The (010) surface of NbW3 in Cmmm (6.7 Å film) was studied in PBEsol, where its surface energy equals 3.40 J m⁻².
A (110) slab of cubic lanthanum hexaboride (LaB₆) in Pm-3m, cubic (film thickness 11.8 Å) was studied in PBE, where its surface energy equals 2.77 J m⁻².
the (010) orthorhombic W₄Mo surface in Fmmm, orthorhombic (film thickness 6.8 Å) was studied in PBE, where its surface energy equals 3.24 J m⁻².
Within PBE, the (100) orthorhombic W₂FeB₂ surface in Immm, orthorhombic (film thickness 11.1 Å) (remark: doubtful) is found to have a surface energy of 4.20 J m⁻².
Within RPBE, the (100) monoclinic TaV surface in P2₁/m, monoclinic (film thickness 11.0 Å) (remark: doubtful: it includes the strain energy of another functional's geometry) is found to have a surface energy of 2.65 J m⁻².
Within r2SCAN, the (110) cubic NiSiAs surface in F-43m, cubic (film thickness 9.9 Å) (remark: doubtful: it includes the strain energy of another functional's geometry) is found to have a surface energy of 0.55 J m⁻².
the (001) C49-titanium disilicide surface (film thickness 8.8 Å) was studied in revPBE (remark: doubtful: it includes the strain energy of another functional's geometry), where its surface energy equals 1.48 J m⁻².
The (110) surface of PtCoGeSi in P4mm (9.3 Å film) was studied in vdW-DF-C09 (remark: doubtful: it includes the strain energy of another functional's geometry), where its surface energy equals 1.26 J m⁻².